Simulation summary

- triclinic AlN7O2Si5Sr (P1), mobile electrons: r2SCAN + spin-orbit coupling (PF/τ)_max (300 K) 2.8 ×10¹⁰ W/(m K² s), (PF/τ)_max (600 K) 7.7 ×10¹⁰ W/(m K² s), (PF/τ)_max (900 K) 14 ×10¹⁰ W/(m K² s)
- hexagonal Hf2S (P63/mmc): r2SCAN frequency of the highest phonon mode 338 cm⁻¹, average phonon wavenumber 180 cm⁻¹, Debye temperature from the mean phonon frequency 345 K, largest gap in the phonon spectrum 90 cm⁻¹, zero-point energy 33.4 meV atom⁻¹, specific heat cv at 298 K 0.178 J/(g K)
- warwickite BMgO4Sc, for T = 300 K: r2SCAN κL 6.5 W/m·K, isotopically pure κph 6.6 W/m·K, κ_lat (grain size 100 nm) 4.8 W/m·K, thermal diffusivity due to phonons 2.4 mm²/s, constant-volume heat capacity 2.67 MJ/(m³ K), heat-capacity-weighted anharmonic linewidth (% of frequency) 2.4
- orthorhombic CdLiO4P (Pna21): r2SCAN highest linear electro-optical (Pockels) coefficient 1.31 pm/V, maximum n³r 6.22 pm/V, maximum electro-optic figure of merit n³r/ε (ε along the field) 0.55 pm/V